DFT results

[PET-OMat-S (machine-learned potential)] AlGa5P2As4 in P3m1, #156, neutral P vacancy defect (site 1 of 2), pure-element reservoirs, 36-atom supercell: E_form = 3.1 eV
[M06-SX] ZnCd5Se3Te3 in Pm: calculated electronic band gap = 1.1 eV
[HSE06] Ni4Cu3Zn intermetallic in I4/mmm, #139, (100) surface, 7.9 Å slab (remark: doubtful: it includes the strain energy of another functional's geometry): surface energy σ = 1.7 J m⁻²
[PBEsol] Al4CdAs4Se in R3m, #160, (11-20) surface, 4.0 Å slab: surface energy σ = 0.6 J m⁻²
[r2SCAN] Zr2ZnN (zirconium zinc nitride) in Cmcm, #63, (001) surface, 8.8 Å slab: work function Φ = 3.5 eV
[r2SCAN] Rb2SrCdAs2 (rubidium strontium cadmium arsenide) in P-4m2, #115, neutral antisite Cd on the Sr sublattice, pure-element reservoirs, 24-atom supercell: E_form = 1.6 eV
[r2SCAN] K2TlInO4 (potassium thallium indium oxide) in P2/m, #10, Cd replacing Tl, 1-in-6 replacement: lattice parameter a = 5.851 Å, unit cell dimension b = 3.372 Å, c lattice constant = 6.400 Å, average distance from the dopant site to its 6 nearest neighbors = 2.304 Å, ΔV/V (per-atom volumes) = -0.318 %
[HSE06] KSbO3 in Fd-3m, As substituting for Sb, 1 in 8: calculated widest band gap in the vicinity of the Fermi level = 2.738 eV, calculated E_LUMO − E_HOMO = 2.738 eV